Task: estimate the GGA-PBEsol result for the band of the antisymmetric deformation of CH3 bonded to Si (6 modes per cell) at the reacting site after the step Si-H* + SiMe3(NMe2) → Si-SiMe3* + HNMe2 on Si(111) slab with a single H atom adsorbed on every top-layer atom (supercell cross-section 1.2 nm²) (remark: not checked against measurements; the product may have lower forms).
Answer: infrared intensity (per cell, field normal to the surface) 5.1 km/mol

Task: estimate the rev-vdW-DF2 result for the band of the torsion of OH bonded to Hf (one mode per cell) at the reacting site after the step Hf-O-H* + HfCl4 → Hf-O-HfCl3* + HCl (earlier: HfCl4 binds at O-H and loses Cl as HCl, then H2O replaces the grafted group's Cl with OH, releasing HCl (three times)) on low-cristobalite SiO2(101) (single-silanol coverage: 4.9 nm⁻²) (supercell cross-section 1.6 nm²) (remark: not checked against measurements; the product may have lower forms; less sure, as it couples to atoms that were held).
Answer: infrared intensity (per cell, field normal to the surface) 7.5 km/mol